formula; case; method; remark; result
Gd-doped anatase TiO2 with 2 Gd substituting for Ti and 1 oxygen vacancy per 8 formula units; lowest arrangement found, stress-free, space group P1, the ideal anatase cell's axes a ≤ b; DFT-LDA; "not checked against measurements; the anatase cell is probably only metastable; the anatase cell is partly reconstructed; an anion lies between two sites, so this means little; includes local shifts around the defects"; "mean polar displacement of Ti along a 0.074 Å; mean polar displacement of Ti along b 0.086 Å; mean polar displacement of Ti along c 0.048 Å; ionic polarization from formal charges 17.8 μC/cm²"
periodic (001) heterostructure of rutile-structured TiO2 and GeO2; 3 and 3 cation planes in turn, stress-free, space group Amm2, the ideal rutile cell's axes a ≤ b; DFT (PBEsol); "not checked against measurements; undoped rutile TiO2 comes out much too soft"; "mean polar displacement of Ti along a 0.089 Å; mean polar displacement of Ti along b 0.089 Å; mean polar displacement of Ti along c 0.000 Å"